First-principles data

According to DFT (r2SCAN), B2NiV2 (Immm) has a net spin moment of 0.00 μB per atom.
At the DFT (r2SCAN) level, LiNb4S8 (R3m) shows a net spin moment of 0.00 μB per atom.